| compound | system | method | remark | free-hole density normalized to the dopant density (p/N_dop) |
|---|---|---|---|---|
| aluminum-doped 3C-SiC (F-43m) with [Al_Si] = 7.6×10²⁰ cm⁻³ (1.56% of that sublattice) | periodic array of neutral dopants, at the undoped r2SCAN lattice, no spin-orbit coupling | TASK on r²SCAN geometries | not checked against measurements | 1 |
| germanium (space group Fd-3m) substitutionally doped with boron to 6.8×10²⁰ atoms/cm³ (1.56 atomic percent) | periodic array of neutral dopants, at the undoped r2SCAN lattice, no spin-orbit coupling, conduction band edge taken at L | TASK on r²SCAN geometries | not checked against measurements | 1 |
| Mg-substituted InP (F-43m, 1.56% Mg occupancy on the In site, 3.1×10²⁰ cm⁻³) | periodic array of neutral dopants, at the undoped r2SCAN+rVV10 lattice, no spin-orbit coupling | DFT-r2SCAN | not checked against measurements | 1 |
| heavily thallium-doped SiGe (F-43m, 1.5×10²¹ dopant atoms/cm³ on 6.25% of the germanium sites) | ordered alloy, periodic array of neutral dopants, at the undoped r2SCAN lattice, no spin-orbit coupling | DFT-r2SCAN | not checked against measurements | 1 |